Calculated properties

amorphous In-Ga-O with In:Ga = 1:2, O atom (bonded to 2 In and 2 Ga at 1.90 to 2.27 Å), defect-free, quenched sample 2 / r2SCAN meta-GGA (remark: such values missed their lab check; a learned potential made the glass) / quadrupole coupling C_Q of ¹⁷O: -2.55 MHz / field-gradient asymmetry η: 0.33
gas-phase dissociative electron attachment e⁻ + GeH3Ph → GeH2Ph + H⁻ / PBE0-D3(BJ)//ωB97X-D3(BJ) (remark: not checked against measurements) / thermochemical threshold energy at 0 K: 2.78 eV
amorphous SiO2 with a surface OH density of 4.1 nm⁻², C atom (in a molecule with no bond to the surface; bonded to N and 3 C; one of 2 alike) of intact adsorbed SiH2(NHtBu)2, coverage 0.69 per nm² / HSE06 ΔSCF on r2SCAN+rVV10 geometries (remark: its lab check passed, but had no case like this; one small patch, and a learned potential made the glass; the surface is metastable, as it has a lower form) / core-level C 1s binding energy (from the vacuum level of the adsorbate-free surface, calibrated to one measured line): 291.10 eV
Au_Mo in free-standing monolayer 2H-MoTe2 / HSE06 hybrid DFT (remark: not checked against measurements) / formation energy when neutral (from fcc Au and bcc Mo): 3.50 eV
C in an interstitial site at the commensurate WSi2(110)/TiN(111) interface, WSi2 in its tetragonal form and TiN with N termination, one solute atom per 0.71 nm², matched at 4:9 surface cells, rotated by 0.2°, TiN strained by 1.2% and 0.4% / r2SCAN meta-GGA (remark: not checked against measurements; an idealized interface, with no sites tried inside the TiN) / free-surface segregation energy from an interstitial site in bulk WSi2 (negative if bound) (solute on the TiN fracture surface): -3.73 eV
gaseous WMe5⁺, singlet, cation of: pentamethyltungsten / ωB97X-D3(BJ) / shortest W-C distance (center to ligand): 2.052 Å / longest W-C distance (center to ligand): 2.087 Å / smallest C-W-C angle: 81 degrees / largest C-W-C angle: 135 degrees
(1,3-cyclohexadiene)(methylcyclopentadienyl)iridium adsorbed on Ir(111), with a quarter layer of O in fcc hollows (2×2), coverage 0.98 per nm², intact / rev-vdW-DF2 / shortest bond from adsorbate C to surface Ir: 2.15 Å
gas-phase reaction GaH2(OiPr) → GaH3 + Me2CO / CCSD(T)//PBE0-D3(BJ) (remark: not checked against measurements) / reaction enthalpy at 298 K: 120.2 kJ/mol
gas-phase release of a singly charged chlorine cation from C2HCl3⁺ to form CHClCCl, parent molecule: trichloroethylene / ωB97M-V//ωB97X-D3(BJ) (remark: not checked against measurements) / dissociation energy at 0 K: 7.64 eV
nickel monosilicide (NiSi) (space group No. 62), H hopping between interstitial positions, no tunneling, in the fastest direction, along [010], under 1 bar of H2, as if the solution stayed dilute and no compound formed / PBEsol + harmonic transition-state theory on rescaled r2SCAN geometries and vibrations (remark: not checked against measurements) / log10 of the permeability in atoms/(m s) (100 °C): 3.4 / log10 of the permeability in atoms/(m s) (400 °C): 10.4 / log10 of the permeability in atoms/(m s) (800 °C): 13.8
β-Ga2O3 (C2/m) with Zr on 8.33% of the Ga sites (3.2×10²¹ cm⁻³), periodic array of neutral dopants, site beside 6 O, at the undoped r2SCAN lattice, no spin-orbit coupling / LAK on r2SCAN geometries (remark: the same calculation in HSE06 missed its lab check) / rise of the absorption edge (undoped host with as many electrons in rigid bands): 1.893 eV / optical effective mass (undoped host with as many electrons in rigid bands): 0.587 m_e / unscreened plasma energy (undoped host with as many electrons in rigid bands): 2.73 eV
unsupported (110) nanosheet comprising 4 cationic layers of orthorhombic Pbcn-HfO2, indexed on a 4.9 × 5.7 × 5.2 Å cell, with 2 H2O taken up on each face per 39 Å² cell / r2SCAN+rVV10 (remark: not checked against measurements; sensitive to the arrangement of H; the k-mesh can miss a band edge) / ionisation energy (mean of both faces): 7.45 eV / electron affinity (mean of both faces): 1.92 eV / calculated band gap (counting any surface states): 5.52 eV
attack by HF(aq) on the SiON model cluster Si(NHSiH3)(OSiH3)(OH)-OSiH3 with rupture of the Si–O bond, 3 further explicit waters, etchant at 1 mol/L, associative path / r2SCAN-D4/SMD//B3LYP-D4 (remark: this method missed its lab check) / Gibbs energy of the reactant complex relative to the separated reactants (25 °C): 22.3 kJ/mol / Gibbs energy of the first transition state relative to the separated reactants (Si-F forms, 25 °C): 50.3 kJ/mol / Gibbs energy of the first intermediate relative to the separated reactants (adduct, 25 °C): 40.1 kJ/mol / Gibbs energy of the second intermediate relative to the separated reactants (adduct, 25 °C): 39.2 kJ/mol / Gibbs energy of the third intermediate relative to the separated reactants (adduct, 25 °C): 38.0 kJ/mol / Gibbs energy of the product complex relative to the separated reactants (25 °C): 15.2 kJ/mol
amorphous Ga-Zn-O with Ga:Zn = 1:5, Ga atom (neighbours O at 1.80, 1.84, 1.89 and 1.89 Å; nearest metal Zn at 2.65 Å; 3.98 Å from the defect) at an O vacancy holding one H (charge 0; as H on metal; the missing O was bonded to 4 Zn; nearest metals Zn at 1.8 Å, Zn at 1.8 Å, Zn at 2.2 Å, Zn at 2.7 Å and Zn at 3.3 Å) / LAK on r2SCAN geometries (remark: not checked against measurements; a learned potential made the glass; it may ionize in a larger cell; the isotropic part lacks core polarization; this form is never the stable one in HSE06) / isotropic ⁶⁹Ga hyperfine coupling: 98.0 MHz / principal ⁶⁹Ga hyperfine value (smallest in size): 95.0 MHz / principal ⁶⁹Ga hyperfine value (middle in size): 95.0 MHz / principal ⁶⁹Ga hyperfine value (largest in size): 104 MHz
Ru(0001) (clean surface), ordered monolayer of the phosphonic acid C11H26NO3P (R-PO(OH)2 → RPO3H* + ½ H2, R = 11-aminoundecyl), 3.17 molecules per nm², 1 per cell / r2SCAN+rVV10 on rev-vdW-DF2 geometries (remark: not checked against measurements) / reaction energy per molecule (from the uncoated surface and the gas, negative if favourable): -3.18 eV / work function of the uncoated surface: 5.17 eV
clean (0001)-oriented α-Al2O3 surface, C atom (bonded to H and 2 C, and to Al of the surface; one of 2 alike) of intact adsorbed MgCp2, coverage 0.73 per nm² / PBEsol ΔSCF on r2SCAN+rVV10 geometries (remark: its lab check passed, but had no case like this; partly dissociated, with a bond stretched by over 18%) / core-level C 1s binding energy (from the vacuum level of the adsorbate-free surface, calibrated to one measured line): 289.15 eV
clean germanium-terminated silicon (001) surface, 2×1, reaction Bi (adatom) + Ge (top layer) → Bi (top layer) + Ge (adatom) (an adatom's exchange into the top layer), 2.36 nm² cell / HSE06-D3(BJ)//r2SCAN+rVV10 (remark: not checked against measurements) / reaction energy: -0.23 eV
gaseous GaMe(OSiH3), name: methyl(siloxo)gallium / ωB97M-V//ωB97X-D3(BJ) / change in the cation's energy on relaxing from the neutral's geometry: -1.29 eV / change in the anion's energy on relaxing from the neutral's geometry: -0.43 eV
rutile cell of 8 TiO2 formula units with 2 Ti replaced with Y and 1 O atom removed, lowest arrangement found, (001) film at +2% biaxial strain, space group Imm2, the ideal rutile cell's axes a ≤ b, single domain at 0 K and fixed strain / GGA-PBEsol (remark: the same calculation in r2SCAN+rVV10 missed its lab check; undoped rutile TiO2 comes out much too soft) / permittivity between fields of ±1 MV/cm (normal to the film): 39.7 / polarization induced by 1 MV/cm (normal to the film): 3.42 μC/cm² / energy density stored at 1 MV/cm (normal to the film): 1.70 J/cm³
4H-SiC (space group P63mc), Be on C's site, on the 2a site with 4 Si neighbours at a mean 1.89 Å / DD-RSH-CAM / distance from the Be atom to its nearest neighbour, C (charge +4): 1.82 Å / displacement of the Be atom from the lattice site (charge +4): 1.88 Å / distance from the Be atom to its nearest neighbour, C (charge +3): 1.82 Å / displacement of the Be atom from the lattice site (charge +3): 1.92 Å / distance from the Be atom to its nearest neighbour, C (charge +2): 1.83 Å / displacement of the Be atom from the lattice site (charge +2): 1.88 Å
layered hexagonal (held flat) Al0.67Sc0.33N with In on 4.17% of the cation sites, stress-free, one quasi-random Al30Sc16In2N48 cell / DFT-LDA (remark: not checked against measurements) / lattice constant a: 3.424 Å / lattice constant c: 4.263 Å
one added water molecule (whole or as two hydroxyls) in amorphous In-Ga oxide (In:Ga = 1:1), at a site beside a void where it rests at charge 0 as two hydroxyls, with O bonded to Ga at 1.87 Å, In at 2.08 Å, and O bonded to Ga at 2.03 Å, In at 2.17 Å / HISS (remark: a learned potential made the glass; not checked against measurements, and a related check on crystals missed; one site in one model) / energy as two hydroxyls less that as the whole molecule: -0.38 eV
single K atom on freestanding pristine monolayer 1H-NbS2, at the transition state for passing through / rev-vdW-DF2 / deformation energy of the sheet: 5.85 eV
the gas-phase dissociative ionization e⁻ + SiH2ClBr → SiHClBr + H⁺ + 2 e⁻ / CCSD(T)//ωB97X-D3(BJ) (remark: not checked against measurements) / thermochemical threshold energy at 0 K: 17.47 eV